DFT results

intermetallic Au₃Cu₅ (Cmmm), at 9 GPa by r²SCAN (remark: without LO-TO splitting) -> highest phonon wavenumber at q = 0 (without LO–TO splitting) 233 cm-1